DFT results

Task: estimate the HSE06@PBE result for InGaAlN3 [#156] (at 6 GPa).
Answer: computed band gap 2.02 eV